DFT results

Within r²SCAN ΔSCF on r²SCAN+rVV10 geometries, a C atom (in C8H22HfN3; bonded to 2 H, N and C; one of 4 alike) of the adsorbed product of the step O-Hf(NEt2)3* + NH3 → O-Hf(NH2)(NEt2)2* + HNEt2 (earlier: Hf(NEt2)4 binds at O-H and loses NEt2 as HNEt2) on (101) face of alpha-cristobalite SiO2 carrying 4.9 hydroxyls per square nanometre as single silanols (surface concentration Γ = 0.61 nm⁻²) (remark: not checked against measurements; the product may have lower forms) is found to have a core-level C 1s binding-energy shift (relative to C bonded to 2 H, N and C in gaseous Hf(NEt2)4) of 0.14 eV, an initial-state part of the C 1s shift (relative to C bonded to 2 H, N and C in gaseous Hf(NEt2)4) of 0.47 eV and a final-state (screening) part of the C 1s shift (relative to C bonded to 2 H, N and C in gaseous Hf(NEt2)4) of -0.33 eV.